Calculated properties

At the rVV10 level, MoW3Te8 [P-6m2] shows a volume per atom of 29 A^3/atom.
At the GW (G₀W₀@HSE06) level, ilmenite-type ZnSiO3 [R-3] shows a calculated smallest direct gap of 7.192 eV.
According to PBEsol+D3(BJ), monoclinic ordered AlSe0.25S0.75 [Cm] has a volume per atom of 21 A^3/atom.
According to PBEsol, orthorhombic CdO6PtSn2 [Cmmm] (+0.75% uniaxial strain along [001]) has a near-Fermi-level density of states (DOS, window half-width ≈ 0.2 eV) of 0.075 states/eV per atom, a strain energy E_s of 0.456 meV atom⁻¹ and a σ_uniaxial (tensile > 0) of 1.576 GPa.